{"compound": "O vacancy with 2 La in place of 2 Hf beside it near the interface of amorphous HfO2 on monolayer WS2", "system": "z = 1.1 Å into amorphous HfO2, with z = 0 at interface 1", "method": "TASK", "remark": "one site in one model; shallow levels aren't counted; a nearby site is lower; a lower state of another sort isn't counted", "stable charge across the gap of monolayer WS2 [e]": 0.00}